{"formula": "Cu6InSn", "sg": "P4/mmm", "xc": "DFT (PBEsol)", "minimum optical phonon frequency ω_min at the Γ point (imaginary modes negative) [1/cm]": 103.8}
{"formula": "CuTe2Br", "case": "freestanding sheet, on the lattice of CuTe2Cl", "xc": "DFT (PBEsol)", "minimum optical phonon frequency ω_min at the Γ point (imaginary modes negative) [1/cm]": 41.09}
{"formula": "CSiO4", "sg": "F-43m", "xc": "SevenNet-l3i5 (machine-learned potential)", "minimum optical phonon frequency ω_min at the Γ point (imaginary modes negative) [1/cm]": -195.4}
{"formula": "W2MoSi6", "sg": "C2/m", "xc": "SevenNet-l3i5 (machine-learned potential)", "minimum optical phonon frequency ω_min at the Γ point (imaginary modes negative) [1/cm]": 102.3}
{"formula": "ordered Ga0.8Al0.2P", "sg": "R3m", "xc": "DFT (PBEsol)", "minimum optical phonon frequency ω_min at the Γ point (imaginary modes negative) [1/cm]": 58.07}
{"formula": "PtIn4", "sg": "Im-3m", "xc": "DFT (LDA)", "minimum optical phonon frequency ω_min at the Γ point (imaginary modes negative) [1/cm]": -39.68}
{"formula": "InGa2P2As", "sg": "P3m1", "case": "at 2 GPa", "xc": "PET-MAD-S 1.6 (machine-learned potential)", "minimum optical phonon frequency ω_min at the Γ point (imaginary modes negative) [1/cm]": 47.46}
{"formula": "ordered Ga0.5Al0.5P", "sg": "P3m1", "case": "at 8 GPa", "xc": "DFT (LDA)", "minimum optical phonon frequency ω_min at the Γ point (imaginary modes negative) [1/cm]": 61.19}
{"formula": "InB3Sb4", "sg": "Pm", "xc": "PET-MAD-S 1.6 (machine-learned potential)", "minimum optical phonon frequency ω_min at the Γ point (imaginary modes negative) [1/cm]": 44.03}
{"formula": "Zn2HgSn", "sg": "Cm", "xc": "MACE-MPA-0 (machine-learned potential)", "minimum optical phonon frequency ω_min at the Γ point (imaginary modes negative) [1/cm]": 22.37}
{"formula": "Nb2CN", "sg": "R-3m", "case": "+1.6% uniaxial strain along [0001]", "xc": "DFT (PBE)", "minimum optical phonon frequency ω_min at the Γ point (imaginary modes negative) [1/cm]": 155.5}
{"formula": "Ga4Al3P7", "sg": "R3m", "xc": "GFN1-xTB (tight binding)", "minimum optical phonon frequency ω_min at the Γ point (imaginary modes negative) [1/cm]": 41.94}
{"formula": "PbSi2C2Sn", "sg": "P3m1", "xc": "PET-OMAD-S (machine-learned potential)", "minimum optical phonon frequency ω_min at the Γ point (imaginary modes negative) [1/cm]": 21.32}
{"formula": "PtAu2CdZn4", "sg": "R-3m", "xc": "MACE-MPA-0 (machine-learned potential)", "minimum optical phonon frequency ω_min at the Γ point (imaginary modes negative) [1/cm]": 13.10}
{"formula": "MnFe3", "sg": "Pm-3m", "case": "+1.5% biaxial strain in the (001) plane, other dimensions held", "xc": "MEAM (force field)", "minimum optical phonon frequency ω_min at the Γ point (imaginary modes negative) [1/cm]": 123.0}
{"formula": "NbW3S7Se", "sg": "P3m1", "xc": "GFN1-xTB (tight binding)", "minimum optical phonon frequency ω_min at the Γ point (imaginary modes negative) [1/cm]": 13.71}
{"formula": "BaSnO2S", "sg": "P4/mmm", "xc": "DFT (PBE)", "minimum optical phonon frequency ω_min at the Γ point (imaginary modes negative) [1/cm]": -114.0}
{"formula": "BeHg2S2Se", "sg": "P3m1", "xc": "MACE-MPA-0 (machine-learned potential)", "minimum optical phonon frequency ω_min at the Γ point (imaginary modes negative) [1/cm]": 19.78}
{"formula": "In2Co3Ni3C2", "sg": "P-4m2", "xc": "PET-OMat-S (machine-learned potential)", "minimum optical phonon frequency ω_min at the Γ point (imaginary modes negative) [1/cm]": 71.46}
{"formula": "Pb3Hg2Se5", "sg": "C2/m", "xc": "MACE-MPA-0 (machine-learned potential)", "minimum optical phonon frequency ω_min at the Γ point (imaginary modes negative) [1/cm]": -41.00}
{"formula": "SnGeSeTe", "sg": "Pmm2", "case": "+1.5% biaxial strain in the (001) plane", "xc": "PET-MAD-S 1.6 (machine-learned potential)", "minimum optical phonon frequency ω_min at the Γ point (imaginary modes negative) [1/cm]": -52.91}
{"formula": "As2TaNbO8", "sg": "Pm", "xc": "SevenNet-0 (machine-learned potential)", "minimum optical phonon frequency ω_min at the Γ point (imaginary modes negative) [1/cm]": -162.1}
{"formula": "Fe2CoMn", "sg": "P4/mmm", "xc": "MACE-MPA-0 (machine-learned potential)", "minimum optical phonon frequency ω_min at the Γ point (imaginary modes negative) [1/cm]": 123.5}
{"formula": "YCoAgB2", "sg": "I-4m2", "xc": "PET-OMat-S (machine-learned potential)", "minimum optical phonon frequency ω_min at the Γ point (imaginary modes negative) [1/cm]": 127.9}